DFT results

At the r²SCAN level, AlSnTaO6 (#163) shows a hydrostatic pressure coefficient of the energy gap of 24.0 meV/GPa, a calculated ∂Eg/∂(ln V) of -5.25 eV, a calculated V(∂Eg^dir/∂V) of -5.98 eV and a bulk modulus (K) of 219 GPa.
According to r²SCAN, EuGeF6 (#225) has a hydrostatic pressure coefficient of the energy gap of -50.8 meV/GPa, a calculated ∂Eg/∂(ln V) of 2.91 eV, a calculated V(∂Eg^dir/∂V) of 2.90 eV, a volume scaling exponent of the magnetic moment of 0.00 and a bulk modulus (K) of 57.3 GPa.
According to r²SCAN, NaScSeS (#160) has a hydrostatic pressure coefficient of the energy gap of -35.8 meV/GPa, a calculated ∂Eg/∂(ln V) of 1.82 eV, a calculated V(∂Eg^dir/∂V) of 0.00 eV and a bulk modulus (K) of 51.0 GPa.
At the r²SCAN level, NaZn4P3 (R-3m) shows a hydrostatic pressure coefficient of the energy gap of -20.1 meV/GPa, a calculated ∂Eg/∂(ln V) of 1.08 eV, a calculated V(∂Eg^dir/∂V) of -0.09 eV and a bulk modulus (K) of 53.6 GPa.
At the r²SCAN+rVV10 level, FeS6F2 (#2) shows a hydrostatic pressure coefficient of the energy gap of 5.7 meV/GPa, a calculated ∂Eg/∂(ln V) of -0.12 eV, a calculated V(∂Eg^dir/∂V) of -0.37 eV, a volume scaling exponent of the magnetic moment of 0.08 and a bulk modulus (K) of 21.1 GPa.
At the r²SCAN level, Ba2InNbO6 (#123) shows a hydrostatic pressure coefficient of the energy gap of -35.4 meV/GPa, a calculated ∂Eg/∂(ln V) of 5.25 eV, a calculated V(∂Eg^dir/∂V) of 0.80 eV and a bulk modulus (K) of 148 GPa.
According to r²SCAN, Zn3WN4 (Pmn21) has a hydrostatic pressure coefficient of the energy gap of 24.3 meV/GPa, a calculated ∂Eg/∂(ln V) of -3.93 eV and a bulk modulus (K) of 162 GPa.
At the r²SCAN+U level, Fe(VO)2(PO4)2 (P21/c) shows a hydrostatic pressure coefficient of the energy gap of -32.0 meV/GPa, a calculated ∂Eg/∂(ln V) of 2.99 eV, a calculated V(∂Eg^dir/∂V) of 2.99 eV, a volume scaling exponent of the magnetic moment of 0.07 and a bulk modulus (K) of 93.2 GPa.
According to r²SCAN+rVV10, Mg3MnTe4 (#115) has a hydrostatic pressure coefficient of the energy gap of -18.3 meV/GPa, a calculated ∂Eg/∂(ln V) of 0.72 eV, a calculated V(∂Eg^dir/∂V) of 0.66 eV, a volume scaling exponent of the magnetic moment of 0.16 and a bulk modulus (K) of 39.6 GPa.
At the r²SCAN+rVV10 level, Hg4CdS5 (#156) shows a hydrostatic pressure coefficient of the energy gap of 20.6 meV/GPa, a calculated ∂Eg/∂(ln V) of -1.27 eV, a calculated V(∂Eg^dir/∂V) of -1.27 eV and a bulk modulus (K) of 61.8 GPa.
According to r²SCAN+rVV10, SrSn3Br8 (R-3m) has a hydrostatic pressure coefficient of the energy gap of -64.8 meV/GPa, a calculated ∂Eg/∂(ln V) of 1.03 eV, a calculated V(∂Eg^dir/∂V) of 2.35 eV and a bulk modulus (K) of 16.0 GPa.
At the r²SCAN+rVV10 level, Ag3SbF8 (#21) shows a hydrostatic pressure coefficient of the energy gap of -121 meV/GPa, a calculated ∂Eg/∂(ln V) of 1.69 eV, a calculated V(∂Eg^dir/∂V) of 1.69 eV and a bulk modulus (K) of 14.0 GPa.
At the r²SCAN+U level, In2WO4 (P-3m1) shows a hydrostatic pressure coefficient of the energy gap of -206 meV/GPa, a calculated ∂Eg/∂(ln V) of 5.30 eV, a calculated V(∂Eg^dir/∂V) of 5.45 eV and a bulk modulus (K) of 25.7 GPa.
As measured, NaBH4 (Fm-3m) has a bulk modulus of 15 GPa. According to r²SCAN, BaSO4-type NaBH4 has a hydrostatic pressure coefficient of the energy gap of -58.3 meV/GPa, a calculated ∂Eg/∂(ln V) of 1.27 eV, a calculated V(∂Eg^dir/∂V) of 1.27 eV and a bulk modulus (K) of 21.8 GPa.
According to r²SCAN+U, Mg4W2O9 (#15) has a hydrostatic pressure coefficient of the energy gap of -3.8 meV/GPa, a calculated ∂Eg/∂(ln V) of 0.59 eV, a calculated V(∂Eg^dir/∂V) of 0.62 eV, a volume scaling exponent of the magnetic moment of 0.16 and a bulk modulus (K) of 157 GPa.
At the r²SCAN level, BaPbSi2O6 (#63) shows a hydrostatic pressure coefficient of the energy gap of 55.7 meV/GPa, a calculated ∂Eg/∂(ln V) of -3.72 eV, a calculated V(∂Eg^dir/∂V) of -3.64 eV and a bulk modulus (K) of 66.7 GPa.